With PBEsol ΔSCF on r2SCAN+rVV10 geometries, we obtain for an Al atom (bonded to O and 2 C, and to O of the surface) of intact adsorbed AlMe2(OiPr) on amorphous SiO₂ surface with OH at an areal density of 4.1 nm⁻² (areal coverage of 0.69 per square nanometer) (remark: its lab check passed, but had no case like this; one small patch, and a learned potential made the glass; the surface is metastable, as it has a lower form; its calibration, in a metal, may not carry over; at best metastable, as a reacted form is lower) a BE(Al 2p3/2) relative to E_vac of the surface prior to adsorption (single-line experimental calibration) of 79.04 eV. Calculations on an Al atom (in CH3Al; bonded to C, and to 3 O of the surface) of the adsorbed product of the step O-H* + O-AlMe2* → (O)2AlMe* + CH4 (earlier: AlMe3 monomer binds at O-H and loses Me as CH4) on amorphous InGaZnO₄ surface with OH at an areal density of 6.9 nm⁻² (areal coverage of 0.86 per square nanometer) with r2SCAN ΔSCF on r2SCAN+rVV10 geometries (remark: its lab check passed, but had no case like this; one small patch, and a learned potential made the glass; the surface is metastable, as it has a lower form; its calibration, in a metal, may not carry over; the product may have lower forms) yield a BE(Al 2p3/2) relative to E_vac of the surface prior to adsorption (single-line experimental calibration) of 78.18 eV. With PBEsol ΔSCF on r2SCAN+rVV10 geometries, we obtain for a surface Al atom (bonded to 6 Ru and Al, and to O of the adsorbate; 0.1 Å above the adsorbate-free surface's top heavy atom; one of 2 alike) beside intact adsorbed Si(OEt)4 on bare, unpassivated (110) RuAl (areal coverage of 1.00 per square nanometer) (remark: its lab check passed, but had no case like this; its calibration, in a metal, may not carry over; at best metastable, as a reacted form is lower) an Al 2p3/2 core-level binding energy (CLBE, Fermi-level reference, aligned to one measured peak) of 72.23 eV. With RPBE ΔSCF on r2SCAN+rVV10 geometries, we obtain for an Al atom (in C4H13AlN; bonded to 2 H and N, and to 3 Cu of the surface) of reacted AlH3(NEtMe2) (split into C4H13AlN (on Cu) and H (on Cu)) on adsorbate-free Cu(111) (areal coverage of 1.14 per square nanometer) (remark: its lab check passed, but had no case like this; its calibration, in a metal, may not carry over; other products may be lower) an Al 2p3/2 core-level binding energy (CLBE, Fermi-level reference, aligned to one measured peak) of 73.04 eV. Calculations on a surface Al atom (bonded to 6 Ni and 3 Al, and to Cl of the adsorbate; 0.2 Å above the adsorbate-free surface's top heavy atom) beside reacted GaCl3 (split into Cl2Ga (on Al and Ni) and Cl (on Al and Ni)) on bare NiAl(110) (coverage 1.08 per nm²) with r2SCAN ΔSCF on r2SCAN+rVV10 geometries (remark: its lab check passed, but had no case like this; its calibration, in a metal, may not carry over; other products may be lower) yield an Al 2p3/2 core-level binding energy (CLBE, Fermi-level reference, aligned to one measured peak) of 72.94 eV. Calculations on a surface Al atom (bonded to 3 O, and to Cl of the adsorbate; 0.2 Å above the adsorbate-free surface's top heavy atom) beside intact adsorbed SiCl4 on pristine α-Al₂O₃(0001) (areal coverage of 0.73 per square nanometer) with r2SCAN ΔSCF on r2SCAN+rVV10 geometries (remark: its lab check passed, but had no case like this; its calibration, in a metal, may not carry over; at best metastable, as a reacted form is lower) yield a BE(Al 2p3/2) relative to E_vac of the surface prior to adsorption (single-line experimental calibration) of 78.81 eV. Calculations on a surface Al atom (bonded to 7 Al, and to Si of the adsorbate; 0.3 Å above the adsorbate-free surface's top heavy atom) beside the adsorbed product of the step SiMe3(NMe2) → SiMe3* + NMe2* on adsorbate-free Al(111) (areal coverage of 0.91 per square nanometer) with RPBE ΔSCF on r2SCAN+rVV10 geometries (remark: its lab check passed, but had no case like this; the product may have lower forms) yield an Al 2p3/2 core-level binding energy (CLBE, Fermi-level reference, aligned to one measured peak) of 72.50 eV and an Al 2p3/2 core-level shift with respect to the substrate line of -0.14 eV. With r2SCAN ΔSCF on r2SCAN+rVV10 geometries, we obtain for an Al atom (in C4H10AlO; bonded to O and C, and to O and Ir of the surface) of reacted AlMe2(OiPr) (split into C4H10AlO (on Ir and O) and CH3 (on O)) on Ir(111) with a quarter monolayer of O adsorbed at fcc hollows in a (2×2) pattern (areal coverage of 0.98 per square nanometer) (remark: its lab check passed, but had no case like this; its calibration, in a metal, may not carry over; other products may be lower) an Al 2p3/2 core-level binding energy (CLBE, Fermi-level reference, aligned to one measured peak) of 72.46 eV.